Simulation summary

| Crystal | Space group | Case | lab value | Method | Result |
|---|---|---|---|---|---|
| LaBiGa2O6 (lanthanum bismuth gallium oxide) | No. 36 | - | - | r2SCAN | mass per unit volume 8.17 g/cm³; signed distance to the hull of all other phases (positive above) 49 meV/atom; E_coh per atom 5.18 eV atom⁻¹ |
| KTh2S4 (potassium thorium sulfide) | No. 11 | - | - | r2SCAN | mass per unit volume 4.60 g/cm³; signed distance to the hull of all other phases (positive above) 131 meV/atom; E_coh per atom 5.53 eV atom⁻¹; density of states at the Fermi energy 0.63 per eV per atom |
| Li4Cd2As2S | No. 164 | - | - | r2SCAN+rVV10 | mass per unit volume 4.22 g/cm³; signed distance to the hull of all other phases (positive above) 50 meV/atom; E_coh per atom 2.87 eV atom⁻¹ |
| NbReO6 | P-421m | no spin | - | r2SCAN+rVV10 | mass per unit volume 6.46 g/cm³; E_coh per atom 6.20 eV atom⁻¹ |
| Mg7Ti10N18 (magnesium titanium nitride) | No. 5 | - | - | r2SCAN | mass per unit volume 4.28 g/cm³; signed distance to the hull of all other phases (positive above) 21 meV/atom; E_coh per atom 5.71 eV atom⁻¹ |
| RhSnSb (rhodium tin antimonide) | No. 216 | - | - | r2SCAN | mass per unit volume 8.73 g/cm³; signed distance to the hull of all other phases (positive above) 108 meV/atom; E_coh per atom 4.10 eV atom⁻¹; density of states at the Fermi energy 0.49 per eV per atom |
| intermetallic Zr4Pd3CuSn4 | No. 215 | - | - | r2SCAN | mass per unit volume 8.03 g/cm³; signed distance to the hull of all other phases (positive above) 30 meV/atom; E_coh per atom 5.06 eV atom⁻¹; density of states at the Fermi energy 0.29 per eV per atom |
| CsSiTe2 | No. 121 | - | - | r2SCAN | mass per unit volume 3.19 g/cm³; E_coh per atom 3.12 eV atom⁻¹ |
| K4Sr4BiV3O16 | No. 1 | - | - | r2SCAN+U | mass per unit volume 4.16 g/cm³; signed distance to the hull of all other phases (positive above) 35 meV/atom |
| CsCl-type NiSi | - | - | NiSi (B31 (MnP type), Pnma): density 5.86 g/cm³ | r2SCAN | mass per unit volume 6.57 g/cm³; E_coh per atom 4.90 eV atom⁻¹; density of states at the Fermi energy 0.212 per eV per atom |
| Ti2CN | No. 141 | - | - | r2SCAN | mass per unit volume 5.16 g/cm³; signed distance to the hull of all other phases (positive above) -7 meV/atom; E_coh per atom 6.95 eV atom⁻¹; density of states at the Fermi energy 0.31 per eV per atom |
| intermetallic ScPt9In4 | No. 194 | - | - | r2SCAN | mass per unit volume 14.94 g/cm³; signed distance to the hull of all other phases (positive above) 29 meV/atom; E_coh per atom 5.33 eV atom⁻¹; density of states at the Fermi energy 0.41 per eV per atom |
| NaCuHfSe3 (sodium copper hafnium selenide) | No. 11 | - | - | r2SCAN | mass per unit volume 6.22 g/cm³; signed distance to the hull of all other phases (positive above) -19 meV/atom; E_coh per atom 4.38 eV atom⁻¹ |
| Ca4Bi2O | Pnma | - | - | r2SCAN | mass per unit volume 4.98 g/cm³; signed distance to the hull of all other phases (positive above) 42 meV/atom; E_coh per atom 3.94 eV atom⁻¹ |
| Cr2Ti2N5 (chromium titanium nitride) | No. 12 | - | - | r2SCAN | mass per unit volume 5.08 g/cm³; signed distance to the hull of all other phases (positive above) 129 meV/atom; E_coh per atom 5.62 eV atom⁻¹ |
| Ba2Ag2Te3 (barium silver telluride) | No. 166 | - | - | r2SCAN | mass per unit volume 5.93 g/cm³; signed distance to the hull of all other phases (positive above) 23 meV/atom; E_coh per atom 3.62 eV atom⁻¹ |
| intermetallic BaAg | No. 62 | - | density 5.68 g/cm³ (FeB type, X-ray diffraction) | r2SCAN | mass per unit volume 5.63 g/cm³; signed distance to the hull of all other phases (positive above) -21 meV/atom; E_coh per atom 2.72 eV atom⁻¹; density of states at the Fermi energy 0.67 per eV per atom |
| In5P18 (indium phosphide) | No. 156 | - | - | r2SCAN+rVV10 | mass per unit volume 3.95 g/cm³; signed distance to the hull of all other phases (positive above) 131 meV/atom; E_coh per atom 3.38 eV atom⁻¹; density of states at the Fermi energy 0.31 per eV per atom |
| Ca2AgN (calcium silver nitride) | No. 166 | - | - | r2SCAN | mass per unit volume 4.06 g/cm³; signed distance to the hull of all other phases (positive above) 56 meV/atom; E_coh per atom 3.61 eV atom⁻¹; density of states at the Fermi energy 0.05 per eV per atom |
| Ba3Be2ZnSi3 (barium beryllium zinc silicide) | No. 189 | - | - | r2SCAN | mass per unit volume 4.27 g/cm³; signed distance to the hull of all other phases (positive above) 79 meV/atom; E_coh per atom 3.56 eV atom⁻¹; density of states at the Fermi energy 0.21 per eV per atom |
| La7AgCu16O32 (lanthanum silver copper oxide) | No. 3 | - | - | r2SCAN+U | mass per unit volume 6.48 g/cm³; signed distance to the hull of all other phases (positive above) 20 meV/atom; density of states at the Fermi energy 0.09 per eV per atom |
| intermetallic Mn2Ni3Bi4 | No. 84 | - | - | r2SCAN | mass per unit volume 9.84 g/cm³; signed distance to the hull of all other phases (positive above) 157 meV/atom; E_coh per atom 3.27 eV atom⁻¹; density of states at the Fermi energy 0.66 per eV per atom |
| BaSiN2 | No. 64 | - | - | r2SCAN | mass per unit volume 5.27 g/cm³; signed distance to the hull of all other phases (positive above) -133 meV/atom; E_coh per atom 5.44 eV atom⁻¹ |
| KLiBa7Al12O24Te | R3m | - | - | r2SCAN | mass per unit volume 3.40 g/cm³; E_coh per atom 5.94 eV atom⁻¹ |
| BiO2 (bismuth oxide) | No. 33 | - | - | r2SCAN | mass per unit volume 9.00 g/cm³; signed distance to the hull of all other phases (positive above) 0 meV/atom; E_coh per atom 3.75 eV atom⁻¹ |
| Hf2TiSi2 (hafnium titanium silicide) | No. 127 | - | - | r2SCAN | mass per unit volume 8.92 g/cm³; signed distance to the hull of all other phases (positive above) 29 meV/atom; E_coh per atom 6.19 eV atom⁻¹; density of states at the Fermi energy 0.37 per eV per atom |
| Fe2PtB (iron platinum boride) | No. 63 | - | - | r2SCAN | mass per unit volume 11.74 g/cm³; signed distance to the hull of all other phases (positive above) 79 meV/atom; E_coh per atom 5.51 eV atom⁻¹; density of states at the Fermi energy 0.46 per eV per atom |
| RuC2O2I2 | C2/c | - | - | r2SCAN+rVV10 | mass per unit volume 4.20 g/cm³; signed distance to the hull of all other phases (positive above) -8 meV/atom; E_coh per atom 5.02 eV atom⁻¹ |
| ReTcO | P63mc | - | - | r2SCAN | mass per unit volume 13.10 g/cm³; E_coh per atom 6.13 eV atom⁻¹; density of states at the Fermi energy 0.251 per eV per atom |
| VRh4Cu3 | C2/m | - | - | r2SCAN | mass per unit volume 10.49 g/cm³; signed distance to the hull of all other phases (positive above) 71 meV/atom; E_coh per atom 4.91 eV atom⁻¹; density of states at the Fermi energy 0.87 per eV per atom |
| intermetallic MoAg55Al8 | No. 123 | - | - | r2SCAN | mass per unit volume 9.54 g/cm³; signed distance to the hull of all other phases (positive above) 45 meV/atom; E_coh per atom 3.01 eV atom⁻¹; density of states at the Fermi energy 0.29 per eV per atom |
| KFeGe3O8 | P-1 | - | - | r2SCAN+U | mass per unit volume 3.51 g/cm³; signed distance to the hull of all other phases (positive above) 41 meV/atom |